| formula | space group | method | average volume per atom [Å³/atom] |
|---|---|---|---|
| TiSi3C4 | P3m1 | GFN1-xTB (tight binding) | 11.3 |